formula	symmetry	observed	method	result
Ca2AsCl	R-3m	-	r2SCAN+rVV10	ρ_calc 3.03 g/cc; energy above the convex hull of competing phases 24 meV per atom; E_coh per atom 4.15 eV per atom
La3Sn	Pm-3m	-	r2SCAN meta-GGA	ρ_calc 6.91 g/cc; energy above the convex hull of competing phases -1 meV per atom; E_coh per atom 4.32 eV per atom; total density of states (TDOS) at EF 1.24 per eV per atom
hexagonal BaRh3Zn2 intermetallic	P6/mmm	-	r2SCAN meta-GGA	ρ_calc 8.83 g/cc; E_coh per atom 3.90 eV per atom; total density of states (TDOS) at EF 0.72 per eV per atom
orthorhombic Cs2MoO4 (cesium orthomolybdate)	Fddd	Cs2MoO4 (orthorhombic, Pnma): density = 4.38 g/cm³ (298 K)	r2SCAN meta-GGA	ρ_calc 4.05 g/cc; E_coh per atom 4.90 eV per atom
hexagonal calcium gold tin phosphide Ca3Au3SnP2	P-62m	-	r2SCAN meta-GGA	ρ_calc 7.84 g/cc; E_coh per atom 3.82 eV per atom; total density of states (TDOS) at EF 0.18 per eV per atom
Be2VO3F3	I212121	-	r2SCAN meta-GGA	ρ_calc 2.19 g/cc; energy above the convex hull of competing phases 24 meV per atom
orthorhombic Th2AsPo5	Amm2	-	r2SCAN+rVV10	ρ_calc 10.00 g/cc; E_coh per atom 4.31 eV per atom; total density of states (TDOS) at EF 0.222 per eV per atom
tetragonal PdSeF	P4_2/mmc	-	r2SCAN+rVV10	ρ_calc 5.70 g/cc; energy above the convex hull of competing phases 81 meV per atom; E_coh per atom 3.56 eV per atom; total density of states (TDOS) at EF 0.30 per eV per atom
rhombohedral calcium lanthanum hydride CaLa3H2	R-3m	-	r2SCAN meta-GGA	ρ_calc 4.96 g/cc; E_coh per atom 3.35 eV per atom
rhombohedral Ba3Pb6As4S15	R3m	-	r2SCAN+rVV10	ρ_calc 5.42 g/cc; energy above the convex hull of competing phases 28 meV per atom; E_coh per atom 3.90 eV per atom
BS2	P21/c	BS2 (phase not stated): density = 1.96 g/cm³	r2SCAN meta-GGA	ρ_calc 1.88 g/cc; energy above the convex hull of competing phases -48 meV per atom; E_coh per atom 4.49 eV per atom
hexagonal LiNiAsH	P-6m2	-	r2SCAN meta-GGA	ρ_calc 5.20 g/cc; E_coh per atom 3.17 eV per atom; total density of states (TDOS) at EF 0.299 per eV per atom